| Crystal | Symmetry | System | Functional | Calculated band gap [eV] | expt. |
|---|---|---|---|---|---|
| trigonal Al3In3Sb2As4 | P3m1 | under an applied pressure of 2 GPa | revM11 | 5.12 | - |
| cubic ZrMg6O8 | Fm-3m | - | HSE06 | 6.21 | - |
| cubic Mo5Ta3 | Im-3m | cell parameters taken from V3Mo5 | HSE06 | 0.00 | - |
| tetragonal InVHf2 | P4/mmm | - | rSCAN | 0.00 | - |
| trigonal MoNbSSe3 | P3m1 | - | rVV10 | 0.00 | - |
| CuPN2 | I-42d | +1.6% uniaxial strain along [001] | HSE06 | 3.48 | - |
| Si2ZrTiO8 | Imm2 | - | HSE06 | 3.69 | - |
| tetragonal ZnBe3O4 | I-42m | - | HSE06 | 6.24 | - |
| SiSn | P63mc | -1% biaxial strain in the (0001) plane | HSE06 | 0.97 | - |
| hexagonal HfVS4 | P-6m2 | - | MS-B86bl | 0.00 | - |
| chalcostibite copper antimony disulfide | - | +1% axial strain in the [001] direction | GW (G₀W₀@r2SCAN) | 1.17 | CuSbS2 (Pnma): optical gap 1.5 eV (surface oxidised to antimony oxide, optical measurements) |
| orthorhombic NbHf3CN3 | Pmmm | - | PBEsol | 0.00 | - |